DFT results

compound	space group	system	functional	typical distance from Br to the nearest Br [Å]	typical distance from Br to the nearest Rh [Å]	typical distance from Rh to the nearest Rh [Å]
metallic rhodium	Fm-3m	randomly placed Br atoms on Rh sites, N_defects/N_sites = 2.9/100	PBEsol	4.06	2.55	2.64